LAK + Boltzmann transport run on bcc Mo(211) under a thin melt-quenched SiO2 layer deposited with about 4 extra O atoms per nm², layer areal density 43 atoms/nm², average of 2 samples, 146 Å² in-plane cell (remark: the same calculation in r2SCAN missed its lab check; a learned potential made the layer) finished: diffuseness 1 - p of electron scattering (share of drift momentum lost, 0 if specular) = 0.734, added resistivity times thickness per surface of a thick film (averaged over current directions) = 8.70 μΩ cm nm, added resistivity times thickness per surface of a thick film (current along [1-1-1]) = 7.66 μΩ cm nm, added resistivity times thickness per surface of a thick film (current along [01-1]) = 9.75 μΩ cm nm
PBEsol + Boltzmann transport run on Si-terminated fluorite NiSi2(111) under a monolayer of hexagonal BN, cleavage plane chosen to leave the surface layer 0.78 Å above the adjacent (Ni) layer, 151 Å² in-plane cell (remark: the same calculation in r2SCAN missed its lab check on pure metals) finished: diffuseness 1 - p of electron scattering (share of drift momentum lost, 0 if specular) = 0.498, added resistivity times thickness per surface of a thick film = 14.10 μΩ cm nm
LAK + Boltzmann transport run on Si-terminated fluorite CoSi2(111) with an ordered adlayer of one O atom per primitive surface cell, termination whose next layer down is (Co) at a depth of 0.77 Å, minimal surface unit cell (remark: the same calculation in r2SCAN missed its lab check on pure metals; the layer's order was imposed; the layer has no moiré or disorder to scatter from) finished: diffuseness 1 - p of electron scattering (share of drift momentum lost, 0 if specular) = 0.286, added resistivity times thickness per surface of a thick film = 5.46 μΩ cm nm
PBEsol + Boltzmann transport run on bcc W(100) with one adsorbed Si atom per cell, 161 Å² surface cell (remark: the same calculation in r2SCAN missed its lab check; the bare face reconstructs in this cell) finished: diffuseness 1 - p of electron scattering (share of drift momentum lost, 0 if specular) = 0.663, added resistivity times thickness per surface of a thick film = 11.48 μΩ cm nm, diffuse-scattering cross-section per defect = 29.7 Å², rise in resistivity times thickness over the clean surface's, scaled to one defect per nm² = 5.13 μΩ cm nm
PBEsol + Boltzmann transport run on hcp Ru(10-10) roughened by 0.5 monolayer of its own atoms on random lattice sites and then under a thin melt-quenched RuO2 layer, layer of 42 atoms per nm², mean of 2 samples, cut with its top layer 0.78 Å above the next, 92 Å² surface cell (remark: the same calculation in r2SCAN missed its lab check; a learned potential made the layer) finished: diffuseness 1 - p of electron scattering (share of drift momentum lost, 0 if specular) = 0.821, added resistivity times thickness per surface of a thick film (averaged over current directions) = 5.57 μΩ cm nm, added resistivity times thickness per surface of a thick film (current along [1-210]) = 7.64 μΩ cm nm, added resistivity times thickness per surface of a thick film (current along [0001]) = 3.50 μΩ cm nm
LAK + Boltzmann transport run on Al-terminated θ-CuAl2(110) under a thin melt-quenched Ru layer, layer of 30 atoms per nm², mean of 2 samples, cut with its top layer 1.35 Å above the next (Al) layer, termination variant 1, 163 Å² surface cell (remark: the same calculation in r2SCAN missed its lab check on pure metals; a learned potential made the layer; so thin a layer can crystallize, which makes the result depend on the cell) finished: diffuseness 1 - p of electron scattering (share of drift momentum lost, 0 if specular) = 0.891, added resistivity times thickness per surface of a thick film (averaged over current directions) = 11.98 μΩ cm nm, added resistivity times thickness per surface of a thick film (current along [001]) = 11.34 μΩ cm nm, added resistivity times thickness per surface of a thick film (current along [1-10]) = 12.61 μΩ cm nm
LAK + Boltzmann transport run on hcp Ru(0001) with a C coverage of 7.9 atoms/nm², randomly deposited and annealed, averaged over 2 independent structures, in-plane cell area 101 Å² (remark: the same calculation in r2SCAN missed its lab check) finished: diffuseness 1 - p of electron scattering (share of drift momentum lost, 0 if specular) = 0.802, added resistivity times thickness per surface of a thick film = 5.75 μΩ cm nm
LAK + Boltzmann transport run on Ru₂Al₃(110) (Os₂Al₃ structure type) with a single N atom adsorbed per surface supercell, lateral cell area of 155 Å² (remark: the same calculation in r2SCAN missed its lab check on pure metals) finished: diffuseness 1 - p of electron scattering (share of drift momentum lost, 0 if specular) = 0.563, added resistivity times thickness per surface of a thick film (averaged over current directions) = 28.86 μΩ cm nm, added resistivity times thickness per surface of a thick film (current along [1-10]) = 21.91 μΩ cm nm, added resistivity times thickness per surface of a thick film (current along [001]) = 35.86 μΩ cm nm, diffuse-scattering cross-section per defect = 24.1 Å², rise in resistivity times thickness over the clean surface's, scaled to one defect per nm² = 12.38 μΩ cm nm
PBEsol + Boltzmann transport run on D022 Al3Hf(112) under a thin melt-quenched Al2O3 layer, layer areal density 52 atoms/nm², average of 2 samples, 116 Å² in-plane cell (remark: the same calculation in r2SCAN missed its lab check on pure metals; a learned potential made the layer) finished: diffuseness 1 - p of electron scattering (share of drift momentum lost, 0 if specular) = 0.846, added resistivity times thickness per surface of a thick film (averaged over current directions) = 22.37 μΩ cm nm, added resistivity times thickness per surface of a thick film (current along [11-1]) = 26.19 μΩ cm nm, added resistivity times thickness per surface of a thick film (current along [1-10]) = 18.53 μΩ cm nm
LAK + Boltzmann transport run on P21/m AuAl(010) under a thin melt-quenched Al2O3 layer, layer of 50 atoms per nm², mean of 2 samples, 160 Å² surface cell, cell with β = 92° (remark: the same calculation in r2SCAN missed its lab check on pure metals; a learned potential made the layer; a wider cell would probably scatter more) finished: diffuseness 1 - p of electron scattering (share of drift momentum lost, 0 if specular) = 0.714, added resistivity times thickness per surface of a thick film (averaged over current directions) = 14.56 μΩ cm nm, added resistivity times thickness per surface of a thick film (current along [100]) = 18.97 μΩ cm nm, added resistivity times thickness per surface of a thick film (current perpendicular to [100]) = 10.14 μΩ cm nm
r²SCAN + Boltzmann transport run on NiAl(110) (CsCl structure type) with a single Ta atom adsorbed per surface supercell, lateral cell area of 93 Å² (remark: this method missed its lab check on pure metals) finished: diffuseness 1 - p of electron scattering (share of drift momentum lost, 0 if specular) = 0.633, added resistivity times thickness per surface of a thick film (averaged over current directions) = 8.76 μΩ cm nm, added resistivity times thickness per surface of a thick film (current along [001]) = 5.95 μΩ cm nm, added resistivity times thickness per surface of a thick film (current along [1-10]) = 11.59 μΩ cm nm, diffuse-scattering cross-section per defect = 39.8 Å², rise in resistivity times thickness over the clean surface's, scaled to one defect per nm² = 5.51 μΩ cm nm
PBEsol + Boltzmann transport run on fcc Cu(100)-(1×1)-O surface (one adatom per cell), (1×1) surface cell (remark: the same calculation in r2SCAN missed its lab check; the layer's order was imposed; the layer has no moiré or disorder to scatter from) finished: diffuseness 1 - p of electron scattering (share of drift momentum lost, 0 if specular) = 0.003, added resistivity times thickness per surface of a thick film = 0.03 μΩ cm nm
PBEsol + Boltzmann transport run on MnP-type RhSi(010) surface with a 0.5 ML homoepitaxial adlayer of randomly occupied lattice sites, averaged over 2 independent structures, in-plane cell area 142 Å² (remark: the same calculation in r2SCAN missed its lab check on pure metals) finished: diffuseness 1 - p of electron scattering (share of drift momentum lost, 0 if specular) = 0.831, added resistivity times thickness per surface of a thick film (averaged over current directions) = 159.30 μΩ cm nm, added resistivity times thickness per surface of a thick film (current along [100]) = 275.44 μΩ cm nm, added resistivity times thickness per surface of a thick film (current along [001]) = 43.26 μΩ cm nm
r²SCAN + Boltzmann transport run on atomically smooth, adsorbate-free Al-terminated RuAl(100) with the CsCl structure, lateral cell area of 142 Å² (remark: this method missed its lab check on pure metals) finished: diffuseness 1 - p of electron scattering (share of drift momentum lost, 0 if specular) = 0.014, added resistivity times thickness per surface of a thick film = 0.11 μΩ cm nm, diffuseness 1 - p of electron scattering (share of drift momentum lost, 0 if specular) (before relaxation) = 0.057, added resistivity times thickness per surface of a thick film (if it were fully diffuse) = 8.33 μΩ cm nm
LAK + Boltzmann transport run on C54 TiSi2(001) with one surface Ti vacancy per cell, 157 Å² surface cell, with a the shortest axis and c the longest (remark: the same calculation in r2SCAN missed its lab check on pure metals; the bare face reconstructs in this cell) finished: diffuseness 1 - p of electron scattering (share of drift momentum lost, 0 if specular) = 0.713, added resistivity times thickness per surface of a thick film (averaged over current directions) = 11.67 μΩ cm nm, added resistivity times thickness per surface of a thick film (current along [100]) = 12.52 μΩ cm nm, added resistivity times thickness per surface of a thick film (current along [010]) = 10.81 μΩ cm nm, diffuse-scattering cross-section per defect = 70.2 Å², rise in resistivity times thickness over the clean surface's, scaled to one defect per nm² = 11.48 μΩ cm nm
PBEsol + SOC + Boltzmann transport run on fluorite AuAl2(110) under a thin melt-quenched TiN layer, layer of 44 atoms per nm², mean of 2 samples, 153 Å² surface cell (remark: the same calculation in r2SCAN missed its lab check on pure metals; a learned potential made the layer; the bare face reconstructs in this cell; so thin a layer can crystallize, which makes the result depend on the cell) finished: diffuseness 1 - p of electron scattering (share of drift momentum lost, 0 if specular) = 0.895, added resistivity times thickness per surface of a thick film (averaged over current directions) = 17.86 μΩ cm nm, added resistivity times thickness per surface of a thick film (current along [1-10]) = 20.32 μΩ cm nm, added resistivity times thickness per surface of a thick film (current along [001]) = 15.39 μΩ cm nm
LAK + Boltzmann transport run on (111) surface of Al₃Zr in the L1_2 structure after adsorption of one F atom per simulation cell, lateral cell area of 116 Å² (remark: the same calculation in r2SCAN missed its lab check on pure metals; a wider cell would probably scatter more) finished: diffuseness 1 - p of electron scattering (share of drift momentum lost, 0 if specular) = 0.563, added resistivity times thickness per surface of a thick film = 9.90 μΩ cm nm, diffuse-scattering cross-section per defect = 8.6 Å², rise in resistivity times thickness over the clean surface's, scaled to one defect per nm² = 1.51 μΩ cm nm
LAK + Boltzmann transport run on I4/mmm Pt2Si(112) with a flat, clean surface, (1×1) surface cell (remark: the same calculation in r2SCAN missed its lab check on pure metals) finished: diffuseness 1 - p of electron scattering (share of drift momentum lost, 0 if specular) = 0.777, added resistivity times thickness per surface of a thick film (averaged over current directions) = 23.28 μΩ cm nm, added resistivity times thickness per surface of a thick film (current along [11-1]) = 20.63 μΩ cm nm, added resistivity times thickness per surface of a thick film (current along [1-10]) = 25.91 μΩ cm nm, diffuseness 1 - p of electron scattering (share of drift momentum lost, 0 if specular) (before relaxation) = 0.794, added resistivity times thickness per surface of a thick film (if it were fully diffuse) = 29.96 μΩ cm nm
r²SCAN + Boltzmann transport run on atomically smooth, adsorbate-free Ir-terminated IrAl(111) with the CsCl structure, (1×1) surface cell (remark: this method missed its lab check on pure metals) finished: diffuseness 1 - p of electron scattering (share of drift momentum lost, 0 if specular) = 0.691, added resistivity times thickness per surface of a thick film = 30.03 μΩ cm nm, diffuseness 1 - p of electron scattering (share of drift momentum lost, 0 if specular) (before relaxation) = 0.690, added resistivity times thickness per surface of a thick film (if it were fully diffuse) = 43.47 μΩ cm nm
PBEsol + Boltzmann transport run on atomically smooth, adsorbate-free Si-terminated PtSi(001) with the MnP structure, termination whose next layer down is (Pt) at a depth of 0.66 Å, minimal surface unit cell (remark: the same calculation in r2SCAN missed its lab check on pure metals) finished: diffuseness 1 - p of electron scattering (share of drift momentum lost, 0 if specular) = 0.086, added resistivity times thickness per surface of a thick film (averaged over current directions) = 2.18 μΩ cm nm, added resistivity times thickness per surface of a thick film (current along [010]) = 4.01 μΩ cm nm, added resistivity times thickness per surface of a thick film (current along [100]) = 0.37 μΩ cm nm, diffuseness 1 - p of electron scattering (share of drift momentum lost, 0 if specular) (before relaxation) = 0.095, added resistivity times thickness per surface of a thick film (if it were fully diffuse) = 25.35 μΩ cm nm
r²SCAN + Boltzmann transport run on bare, flat (211) face of bcc molybdenum, lateral cell area of 146 Å² (remark: this method missed its lab check) finished: diffuseness 1 - p of electron scattering (share of drift momentum lost, 0 if specular) = 0.383, added resistivity times thickness per surface of a thick film (averaged over current directions) = 4.39 μΩ cm nm, added resistivity times thickness per surface of a thick film (current along [1-1-1]) = 3.55 μΩ cm nm, added resistivity times thickness per surface of a thick film (current along [01-1]) = 5.24 μΩ cm nm, diffuseness 1 - p of electron scattering (share of drift momentum lost, 0 if specular) (before relaxation) = 0.416, added resistivity times thickness per surface of a thick film (if it were fully diffuse) = 11.47 μΩ cm nm
LAK + Boltzmann transport run on D022 Al3Hf(112) with one adsorbed N atom per cell, 116 Å² surface cell (remark: the same calculation in r2SCAN missed its lab check on pure metals) finished: diffuseness 1 - p of electron scattering (share of drift momentum lost, 0 if specular) = 0.907, added resistivity times thickness per surface of a thick film (averaged over current directions) = 23.99 μΩ cm nm, added resistivity times thickness per surface of a thick film (current along [11-1]) = 29.60 μΩ cm nm, added resistivity times thickness per surface of a thick film (current along [1-10]) = 18.39 μΩ cm nm, diffuse-scattering cross-section per defect = 22.1 Å², rise in resistivity times thickness over the clean surface's, scaled to one defect per nm² = 5.83 μΩ cm nm
LAK + Boltzmann transport run on Al-terminated L12 Al3Sc(100) under a thin melt-quenched Al2O3 layer, layer areal density 49 atoms/nm², average of 2 samples, 134 Å² in-plane cell (remark: the same calculation in r2SCAN missed its lab check on pure metals; a learned potential made the layer) finished: diffuseness 1 - p of electron scattering (share of drift momentum lost, 0 if specular) = 0.795, added resistivity times thickness per surface of a thick film = 21.37 μΩ cm nm
PBEsol + Boltzmann transport run on L12 Al3Zr(111) under a thin melt-quenched Al2O3 layer, layer areal density 52 atoms/nm², average of 2 samples, 116 Å² in-plane cell (remark: the same calculation in r2SCAN missed its lab check on pure metals; a learned potential made the layer; a wider cell would probably scatter more) finished: diffuseness 1 - p of electron scattering (share of drift momentum lost, 0 if specular) = 0.630, added resistivity times thickness per surface of a thick film = 10.85 μΩ cm nm
r²SCAN + Boltzmann transport run on D513 Ni2Al3(11-20) under a thin melt-quenched TiN layer, layer of 44 atoms per nm², mean of 2 samples, 135 Å² surface cell (remark: this method missed its lab check on pure metals; a learned potential made the layer; so thin a layer can crystallize, which makes the result depend on the cell) finished: diffuseness 1 - p of electron scattering (share of drift momentum lost, 0 if specular) = 0.826, added resistivity times thickness per surface of a thick film (averaged over current directions) = 25.12 μΩ cm nm, added resistivity times thickness per surface of a thick film (current along [0001]) = 31.24 μΩ cm nm, added resistivity times thickness per surface of a thick film (current along [1-100]) = 19.01 μΩ cm nm
r²SCAN + Boltzmann transport run on fcc Ir(100) covered by a random lattice gas of Ir adatoms at 0.75 monolayer coverage, averaged over 2 independent structures, in-plane cell area 118 Å² (remark: this method missed its lab check) finished: diffuseness 1 - p of electron scattering (share of drift momentum lost, 0 if specular) = 0.812, added resistivity times thickness per surface of a thick film = 6.02 μΩ cm nm
PBEsol + Boltzmann transport run on Cl-adsorbed CuAl₂(100) (θ phase, Al-terminated, one adatom per supercell), cleavage plane chosen to leave the surface layer 1.09 Å above the adjacent (Al) layer, 115 Å² in-plane cell (remark: the same calculation in r2SCAN missed its lab check on pure metals; the bare face reconstructs in this cell; includes a change of the whole surface's reconstruction) finished: diffuseness 1 - p of electron scattering (share of drift momentum lost, 0 if specular) = 0.465, added resistivity times thickness per surface of a thick film (averaged over current directions) = 6.57 μΩ cm nm, added resistivity times thickness per surface of a thick film (current along [001]) = 5.28 μΩ cm nm, added resistivity times thickness per surface of a thick film (current along [010]) = 7.85 μΩ cm nm, diffuse-scattering cross-section per defect = 0.0 Å², rise in resistivity times thickness over the clean surface's, scaled to one defect per nm² = 0.00 μΩ cm nm
LAK + Boltzmann transport run on D513 Ni2Al3(11-20) with one adsorbed O atom per cell, lateral cell area of 135 Å² (remark: the same calculation in r2SCAN missed its lab check on pure metals) finished: diffuseness 1 - p of electron scattering (share of drift momentum lost, 0 if specular) = 0.382, added resistivity times thickness per surface of a thick film (averaged over current directions) = 12.06 μΩ cm nm, added resistivity times thickness per surface of a thick film (current along [0001]) = 14.96 μΩ cm nm, added resistivity times thickness per surface of a thick film (current along [1-100]) = 9.16 μΩ cm nm, diffuse-scattering cross-section per defect = 42.2 Å², rise in resistivity times thickness over the clean surface's, scaled to one defect per nm² = 13.34 μΩ cm nm
PBEsol + Boltzmann transport run on Si-terminated fluorite NiSi2(111) with an ordered adlayer of one O atom per primitive surface cell, termination whose next layer down is (Ni) at a depth of 0.78 Å, minimal surface unit cell (remark: the same calculation in r2SCAN missed its lab check on pure metals; the layer's order was imposed; the layer has no moiré or disorder to scatter from) finished: diffuseness 1 - p of electron scattering (share of drift momentum lost, 0 if specular) = 0.539, added resistivity times thickness per surface of a thick film = 15.26 μΩ cm nm
LAK + Boltzmann transport run on thin melt-quenched TiN film on hcp Ru(101̄0), 43 at./nm² overlayer, 2-sample average, termination with as-cut d12 = 0.78 Å, surface cell A = 92 Å² (remark: the same calculation in r2SCAN missed its lab check; a learned potential made the layer; so thin a layer can crystallize, which makes the result depend on the cell; a lower electronic state was found but not used) finished: diffuseness 1 - p of electron scattering (share of drift momentum lost, 0 if specular) = 0.703, added resistivity times thickness per surface of a thick film (averaged over current directions) = 4.75 μΩ cm nm, added resistivity times thickness per surface of a thick film (current along [1-210]) = 6.14 μΩ cm nm, added resistivity times thickness per surface of a thick film (current along [0001]) = 3.36 μΩ cm nm
r²SCAN + Boltzmann transport run on Mo/Si-terminated A15 Mo3Si(100) under a thin melt-quenched SiO2 layer, layer areal density 38 atoms/nm², average of 2 samples, 95 Å² in-plane cell (remark: this method missed its lab check on pure metals; a learned potential made the layer) finished: diffuseness 1 - p of electron scattering (share of drift momentum lost, 0 if specular) = 0.521, added resistivity times thickness per surface of a thick film (averaged over current directions) = 10.40 μΩ cm nm, added resistivity times thickness per surface of a thick film (current along the less resistive of two perpendicular surface axes) = 10.09 μΩ cm nm, added resistivity times thickness per surface of a thick film (current along the more resistive of two perpendicular surface axes) = 10.72 μΩ cm nm
r²SCAN + Boltzmann transport run on fcc Rh(100) roughened by a compact island of about half a monolayer of its own atoms, lateral cell area of 116 Å² (remark: this method missed its lab check) finished: diffuseness 1 - p of electron scattering (share of drift momentum lost, 0 if specular) = 0.830, added resistivity times thickness per surface of a thick film = 5.52 μΩ cm nm